When BaRuZn2In in P4/mmm, tetragonal is calculated with r2SCAN, the mean Bader basin volume (Ba) is 28.3 Å³, the mean Bader basin volume (Ru) is 23.6 Å³, the mean Bader basin volume (Zn) is 22.3 Å³ and the mean Bader basin volume (In) is 27.7 Å³.

When VMnPd4 in Pmmm, orthorhombic is calculated with r2SCAN, the mean Bader basin volume (V) is 10.4 Å³, the mean Bader basin volume (Mn) is 11.2 Å³ and the mean Bader basin volume (Pd) is 16.6 Å³.

We ran r2SCAN+rVV10 on C14H12BrNO in P-1, triclinic and found that its mean Bader basin volume (C) is 10.1 Å³, its mean Bader basin volume (H) is 6.0 Å³, its mean Bader basin volume (O) is 17.6 Å³, its mean Bader basin volume (N) is 13.2 Å³ and its mean Bader basin volume (Br) is 35.0 Å³.

When Ba2CuRhO6 in C2/m, monoclinic is calculated with r2SCAN, the mean Bader basin volume (Ba) is 21.6 Å³, the mean Bader basin volume (Cu) is 7.9 Å³, the mean Bader basin volume (Rh) is 9.8 Å³ and the mean Bader basin volume (O) is 12.2 Å³.

When CsCu4S3 in P4/mmm, tetragonal is calculated with r2SCAN, the mean Bader basin volume (Cs) is 33.1 Å³, the mean Bader basin volume (Cu) is 12.6 Å³ and the mean Bader basin volume (S) is 22.5 Å³.

We ran r2SCAN on Cu8AuZn4 in Pmm2 and found that its mean Bader basin volume (Cu) is 12.3 Å³, its mean Bader basin volume (Au) is 20.3 Å³ and its mean Bader basin volume (Zn) is 12.2 Å³.

When SrAg2ZrF8 in Pmmm, orthorhombic is calculated with r2SCAN, the mean Bader basin volume (Ag) is 19.6 Å³, the mean Bader basin volume (Sr) is 16.2 Å³, the mean Bader basin volume (Zr) is 9.8 Å³ and the mean Bader basin volume (F) is 13.7 Å³.

When BaSn2Sb2 in R-3m, rhombohedral is calculated with r2SCAN+rVV10, the mean Bader basin volume (Ba) is 29.6 Å³, the mean Bader basin volume (Sn) is 28.8 Å³ and the mean Bader basin volume (Sb) is 41.3 Å³.

We ran r2SCAN+rVV10 on La4Sb2N2Se in C2/m, monoclinic and found that its mean Bader basin volume (La) is 24.4 Å³, its mean Bader basin volume (Sb) is 47.9 Å³, its mean Bader basin volume (N) is 17.1 Å³ and its mean Bader basin volume (Se) is 35.0 Å³.

We ran r2SCAN on Na3IrCl6 in P21/c and found that its mean Bader basin volume (Na) is 9.5 Å³, its mean Bader basin volume (Ir) is 15.0 Å³ and its mean Bader basin volume (Cl) is 29.8 Å³.

When SrMgPd2Ga4 in R-3m is calculated with r2SCAN, the mean Bader basin volume (Sr) is 21.3 Å³, the mean Bader basin volume (Mg) is 5.6 Å³, the mean Bader basin volume (Pd) is 22.9 Å³ and the mean Bader basin volume (Ga) is 21.3 Å³.

We ran r2SCAN on SrIrInSn in R3m, rhombohedral and found that its mean Bader basin volume (Sr) is 20.8 Å³, its mean Bader basin volume (Ir) is 29.7 Å³, its mean Bader basin volume (In) is 28.0 Å³ and its mean Bader basin volume (Sn) is 26.1 Å³.